First-principles data

hafnium zirconium carbide (HfZr2C2) in Fddd, (013) surface | r²SCAN | electron work function 3.44 eV
palladium tin germanide (Pd8Sn2Ge) in P4/mmm, (113) surface | r²SCAN | electron work function 4.72 eV
Sc2Mg3 intermetallic in I4/mmm, (001) surface | r2SCAN+rVV10 | electron work function 3.50 eV
scandium nickel iridium silicide (ScNiIrSi3) in I4/mmm, (110) surface, non-spin-polarized | r²SCAN | electron work function 4.26 eV
BSi3Zr5(10-12) in P63/mcm | r²SCAN | electron work function 3.81 eV
Ba2Ga3Sn in Fmmm, (111) surface | r²SCAN | electron work function 3.19 eV
Nb8Fe intermetallic in Fmmm, (010) surface | r2SCAN+rVV10 | electron work function 4.08 eV
Mg2Ni2Sn intermetallic in Immm, (001) surface, non-spin-polarized | r2SCAN+rVV10 | electron work function 3.22 eV
Ti2MoIr intermetallic in Fm-3m, (210) surface | r²SCAN | electron work function 3.99 eV
Ca5Al2Bi6 intermetallic in Pbam, (100) surface | r²SCAN | electron work function 3.57 eV
platinum silicide (Pt12Si5) in I4/m, (110) surface | r²SCAN | electron work function 5.10 eV
Pd3Ag6Au2 intermetallic in P-1, (1-12) surface | r²SCAN | electron work function 4.71 eV